Calculations on Ni3ZrS3 (No. 148) with HSE yield a theoretical band gap of 0.00 eV.